DFT results

Formula	Symmetry	Functional	Result
ZrSe2	#11	r2SCAN shifted to the HSE06 gap	static index of refraction (electronic only) 3.29; high-frequency dielectric constant 10.8; refractive index at 589 nm 4.29; Δn(λ → ∞) 0.342; birefringence at 589 nm 0.929; threshold energy for direct absorption of 1 per micrometer 1.64 eV
KSrPuCl6	P-31c	r2SCAN+rVV10 shifted to the HSE06 gap	static index of refraction (electronic only) 1.59; high-frequency dielectric constant 2.54; refractive index at 589 nm 1.61; Δn(λ → ∞) 0.031; birefringence at 589 nm 0.033; Abbe coefficient 55
NaPuWO4(SeO4)	#82	r2SCAN shifted to the HSE06 gap	static index of refraction (electronic only) 1.89; high-frequency dielectric constant 3.57; refractive index at 589 nm 1.92; Δn(λ → ∞) 0.008; birefringence at 589 nm 0.014; Abbe coefficient 31
MgMnSnO4	#74	r2SCAN+U shifted to the HSE06 gap	static index of refraction (electronic only) 1.86; high-frequency dielectric constant 3.47; refractive index at 589 nm 1.90; Δn(λ → ∞) 0.032; birefringence at 589 nm 0.034; threshold energy for direct absorption of 1 per micrometer 3.45 eV
SrY2O4	#63	r2SCAN shifted to the HSE06 gap	static index of refraction (electronic only) 1.90; high-frequency dielectric constant 3.60; refractive index at 589 nm 1.93; Δn(λ → ∞) 0.048; birefringence at 589 nm 0.053; Abbe coefficient 43
Ca3Y2Si3O12	#230	r2SCAN shifted to the HSE06 gap	static index of refraction (electronic only) 1.74; high-frequency dielectric constant 3.03; refractive index at 589 nm 1.76; Abbe coefficient 63; threshold energy for direct absorption of 1 per micrometer 6.46 eV; calculated excess of the optical onset over the energy gap 0.79 eV
Lu2FeTiO6	P-1	r2SCAN+U shifted to the HSE06 gap	static index of refraction (electronic only) 2.18; high-frequency dielectric constant 4.75; refractive index at 589 nm 2.27; Δn(λ → ∞) 0.047; birefringence at 589 nm 0.092; threshold energy for direct absorption of 1 per micrometer 2.64 eV
CaAsSe3	#14	r2SCAN+rVV10 shifted to the HSE06 gap	static index of refraction (electronic only) 2.75; high-frequency dielectric constant 7.57; refractive index at 589 nm 3.14; Δn(λ → ∞) 0.114; birefringence at 589 nm 0.254; threshold energy for direct absorption of 1 per micrometer 2.47 eV
NaCaBeCl5	#15	r2SCAN+rVV10 shifted to the HSE06 gap	static index of refraction (electronic only) 1.64; high-frequency dielectric constant 2.70; refractive index at 589 nm 1.66; Δn(λ → ∞) 0.007; birefringence at 589 nm 0.007; Abbe coefficient 49
Na10O3Br4	I4/mmm	r2SCAN shifted to the HSE06 gap	static index of refraction (electronic only) 1.67; high-frequency dielectric constant 2.80; refractive index at 589 nm 1.71; Δn(λ → ∞) 0.000; birefringence at 589 nm 0.000; Abbe coefficient 22
HgHfS2	#160	r2SCAN+rVV10 shifted to the HSE06 gap	static index of refraction (electronic only) 3.19; high-frequency dielectric constant 10.2; refractive index at 589 nm 3.28; Δn(λ → ∞) 0.260; birefringence at 589 nm 0.569; threshold energy for direct absorption of 1 per micrometer 0.76 eV
BaLuCo4O7	Cc	r2SCAN+U shifted to the HSE06 gap	static index of refraction (electronic only) 2.09; high-frequency dielectric constant 4.36; refractive index at 589 nm 2.47; Δn(λ → ∞) 0.067; birefringence at 589 nm 0.354; threshold energy for direct absorption of 1 per micrometer 2.10 eV
Cs3Au2F	Cmcm	r2SCAN shifted to the HSE06 gap	static index of refraction (electronic only) 2.04; high-frequency dielectric constant 4.16; refractive index at 589 nm 2.23; Δn(λ → ∞) 0.024; birefringence at 589 nm 0.073; threshold energy for direct absorption of 1 per micrometer 2.72 eV
K6Si2OS6	#14	r2SCAN+rVV10 shifted to the HSE06 gap	static index of refraction (electronic only) 1.84; high-frequency dielectric constant 3.39; refractive index at 589 nm 1.89; Δn(λ → ∞) 0.106; birefringence at 589 nm 0.121; Abbe coefficient 26
C15H16N2O	Cc	r2SCAN+rVV10 shifted to the HSE06 gap	static index of refraction (electronic only) 1.79; high-frequency dielectric constant 3.19; refractive index at 589 nm 1.84; Δn(λ → ∞) 0.337; birefringence at 589 nm 0.395; Abbe coefficient 21
Ce3NbO7	#63	r2SCAN+U shifted to the HSE06 gap	static index of refraction (electronic only) 2.10; high-frequency dielectric constant 4.41; refractive index at 589 nm 2.24; Δn(λ → ∞) 0.028; birefringence at 589 nm 0.075; threshold energy for direct absorption of 1 per micrometer 2.08 eV
Fr2Cd2O3	C2/m	r2SCAN shifted to the HSE06 gap	static index of refraction (electronic only) 2.04; high-frequency dielectric constant 4.14; refractive index at 589 nm 2.29; Δn(λ → ∞) 0.088; birefringence at 589 nm 0.231; threshold energy for direct absorption of 1 per micrometer 2.04 eV
Rb2Ce2MgS6	#12	r2SCAN+rVV10 shifted to the HSE06 gap	static index of refraction (electronic only) 2.24; high-frequency dielectric constant 5.02; refractive index at 589 nm 2.47; Δn(λ → ∞) 0.244; birefringence at 589 nm 0.390; threshold energy for direct absorption of 1 per micrometer 2.65 eV
Li2UMo2O10	#2	r2SCAN shifted to the HSE06 gap	static index of refraction (electronic only) 1.88; high-frequency dielectric constant 3.53; refractive index at 589 nm 1.92; Δn(λ → ∞) 0.063; birefringence at 589 nm 0.066; Abbe coefficient 31
SrCuSeF	#129	r2SCAN shifted to the HSE06 gap	static index of refraction (electronic only) 2.30; high-frequency dielectric constant 5.28; refractive index at 589 nm 2.44; Δn(λ → ∞) 0.134; birefringence at 589 nm 0.200; threshold energy for direct absorption of 1 per micrometer 2.53 eV
InSe3	P1	r2SCAN+rVV10 shifted to the HSE06 gap	static index of refraction (electronic only) 2.84; high-frequency dielectric constant 8.04; refractive index at 589 nm 3.31; Δn(λ → ∞) 0.371; birefringence at 589 nm 0.640; threshold energy for direct absorption of 1 per micrometer 1.68 eV
SrAu2F8	#58	r2SCAN shifted to the HSE06 gap	static index of refraction (electronic only) 1.60; high-frequency dielectric constant 2.55; refractive index at 589 nm 1.62; Δn(λ → ∞) 0.225; birefringence at 589 nm 0.243; Abbe coefficient 44
Ca4Sn3GeN8	#166	r2SCAN shifted to the HSE06 gap	static index of refraction (electronic only) 2.50; high-frequency dielectric constant 6.26; refractive index at 589 nm 2.62; Δn(λ → ∞) 0.109; birefringence at 589 nm 0.107; threshold energy for direct absorption of 1 per micrometer 2.70 eV
Se2S	#5	r2SCAN+rVV10 shifted to the HSE06 gap	static index of refraction (electronic only) 2.84; high-frequency dielectric constant 8.06; refractive index at 589 nm 3.29; Δn(λ → ∞) 0.674; birefringence at 589 nm 0.826; threshold energy for direct absorption of 1 per micrometer 2.26 eV
Sr2Ti13O22	#5	r2SCAN+U shifted to the HSE06 gap	static index of refraction (electronic only) 2.60; high-frequency dielectric constant 6.75; refractive index at 589 nm 3.18; Δn(λ → ∞) 0.107; birefringence at 589 nm 0.568; threshold energy for direct absorption of 1 per micrometer 1.71 eV
MgCdSeS	#156	r2SCAN+rVV10 shifted to the HSE06 gap	static index of refraction (electronic only) 2.21; high-frequency dielectric constant 4.90; refractive index at 589 nm 2.35; Δn(λ → ∞) 0.012; birefringence at 589 nm 0.016; threshold energy for direct absorption of 1 per micrometer 2.46 eV
Gd2B4O9	#2	r2SCAN shifted to the HSE06 gap	static index of refraction (electronic only) 1.77; high-frequency dielectric constant 3.13; refractive index at 589 nm 1.78; Δn(λ → ∞) 0.030; birefringence at 589 nm 0.030; Abbe coefficient 89
Bi2O2S	#58	r2SCAN shifted to the HSE06 gap + SOC	static index of refraction (electronic only) 3.11; high-frequency dielectric constant 9.67; refractive index at 589 nm 3.68; Δn(λ → ∞) 0.280; birefringence at 589 nm 0.544; threshold energy for direct absorption of 1 per micrometer 2.10 eV
Rb2NpO3	#36	r2SCAN shifted to the HSE06 gap	static index of refraction (electronic only) 1.81; high-frequency dielectric constant 3.28; refractive index at 589 nm 1.87; Δn(λ → ∞) 0.197; birefringence at 589 nm 0.277; Abbe coefficient 14
alpha-PbAlO(BO3)	-	r2SCAN shifted to the HSE06 gap	static index of refraction (electronic only) 1.97; high-frequency dielectric constant 3.90; refractive index at 589 nm 2.03; Δn(λ → ∞) 0.100; birefringence at 589 nm 0.125; Abbe coefficient 27
Cs2CuMnBr6	#129	r2SCAN+U+rVV10 shifted to the HSE06 gap	static index of refraction (electronic only) 2.41; high-frequency dielectric constant 5.81; refractive index at 589 nm 1.38; Δn(λ → ∞) 0.472; birefringence at 589 nm 0.340; threshold energy for direct absorption of 1 per micrometer 1.33 eV
Rb2KMg3H9	#166	r2SCAN shifted to the HSE06 gap	static index of refraction (electronic only) 1.73; high-frequency dielectric constant 2.99; refractive index at 589 nm 1.77; Δn(λ → ∞) 0.018; birefringence at 589 nm 0.021; Abbe coefficient 25